{"compound": "AlIrLa", "space_group": "P-62m", "method": "DFT-r2SCAN", "lattice constant a [Å]": 7.111, "lattice constant c [Å]": 4.299, "density [g/cm³]": 9.476, "mean distance to the nearest neighbour [Å]": 2.815, "shortest distance between two atoms [Å]": 2.686}
{"compound": "Sn2AuPdLa", "space_group": "P-1", "system": "point defect Va_La⁰, 30-atom supercell, elemental reference states", "method": "DFT-r2SCAN", "formation energy [eV]": 4.18}
{"compound": "HgAg2GeS3Te", "space_group": "Cm", "system": "point defect Bi_Te, 1 out of 4", "method": "MS1", "remark": "doubtful: the moment doesn't fit the electron count, so bands are partly filled on this k-mesh", "computed gap between filled and empty levels [eV]": 0.000}
{"compound": "RhCaP", "space_group": "P213", "method": "TM", "density of states within about 0.4 eV of the Fermi level [states/eV per atom]": 0.315}
{"compound": "Mg2Pb2Se3Te", "space_group": "P1", "system": "(010) surface, 4.2 Å film", "method": "DFT-HSE06", "surface energy [J/m²]": 0.19}
{"compound": "ordered W0.5Mo0.5SSe", "space_group": "Pmm2", "system": "point defect Va_S⁰ (next to 1 Mo and 2 W), supercell size: 24 atoms", "method": "r2SCAN+rVV10", "mean outward shift of the defect site's first shell of neighbours [Å]": -0.028, "largest shift of a host atom [Å]": 0.038}
{"compound": "AgCuIn2Se2Te2", "space_group": "C2", "system": "neutral In-on-Te antisite, 32-atom cell, from the pure elements", "method": "vdW-DF-C09", "remark": "doubtful: it includes the strain energy of another functional's geometry", "formation energy [eV]": 1.25}
{"compound": "MoSi2-type Au2Al", "space_group": "I4/mmm", "method": "SevenNet-l3i5 (machine-learned potential)", "formation energy [eV per atom]": -0.32, "observed": "Au2Al (phase not stated): formation enthalpy = -25 kcal/mol, or -0.361 eV/atom (298 K)"}
{"compound": "WTe2", "space_group": "P-6m2", "system": "sheet, 1 layer", "method": "LDA+SOC", "electron affinity [eV]": 4.00}
{"compound": "MnGe4Se5", "system": "film with its surfaces parallel to the (100) planes, ~9 Å thick", "method": "DFT-r2SCAN", "ionization energy [eV]": 4.27}
{"compound": "K2NaIrH6", "space_group": "Fm-3m", "system": "(110) surface, 8.5 Å film", "method": "DFT-HSE06", "computed smallest direct gap [eV]": 3.060}
{"compound": "In7P6Sb", "space_group": "P1", "system": "point defect Va_P⁰ (site 1 of 6), 28-atom supercell, elemental reference states", "method": "MACE-MPA-0 (machine-learned potential)", "formation energy [eV]": 1.97}
{"compound": "Sn4TiS9Se", "space_group": "P1", "system": "point defect Va_S⁰ (site 6 of 9), 30-atom supercell, elemental reference states", "method": "HSE06+D3(BJ)", "remark": "doubtful: it includes the strain energy of another functional's geometry", "formation energy [eV]": 2.11}
{"compound": "La2Pd5PtSi", "space_group": "Cm", "method": "SevenNet-l3i5 (machine-learned potential)", "volume [Å³ per atom]": 19.1}
{"compound": "NiTbMg", "space_group": "Cmcm", "system": "(001) surface, d_slab = 9.9 Å", "method": "DFT-PBEsol", "density of states within about 0.2 eV of the Fermi level [states/eV per atom]": 2.923, "spin polarisation near the Fermi level [%]": -72.91, "largest spin moment on one atom [μB]": 5.898}
{"compound": "Al3B5N5P3", "space_group": "Cm", "system": "sheet, 2 layers", "method": "HSEsol", "remark": "doubtful: the cell may not be fully relaxed", "computed smallest direct gap [eV]": 2.761}